When MnFeGe4 in I422 (-1% biaxial strain in the (100) plane) is calculated with DFT-PBE, the near-Fermi-level density of states (DOS, window half-width ≈ 0.2 eV) is 0.499 states/eV per atom, the spin polarization near EF is -26.38 % and the maximum local spin moment is 1.584 μB.